DFT results

Be$_{5}$Ni$_{7}$ (No. 164) by r2SCAN meta-GGA -> net moment 0.00 μB per atom
SnPbTe$_{2}$ (No. 11) by r2SCAN+rVV10 -> net moment 0.00 μB per atom
Sr3PbGa2Ta2O12 (R-3) by r2SCAN meta-GGA -> net moment 0.00 μB per atom
L21 InAg$_{2}$La by DFT (PBEsol) -> net moment 0.00 μB per atom
copper(II) metasilicate (CuSiO$_{3}$) (No. 176) by r2SCAN+U+rVV10 (remark: the magnetic order is undecided) -> net moment 0.00 μB per atom
MnAu5In (Cm) by r2SCAN meta-GGA -> net moment 0.63 μB per atom
CsCo3PtO8 (P63/mmc) by r2SCAN meta-GGA -> net moment 0.00 μB per atom
lanthanum ditelluride (LaTe$_{2}$) (No. 12) by r2SCAN meta-GGA -> net moment 0.00 μB per atom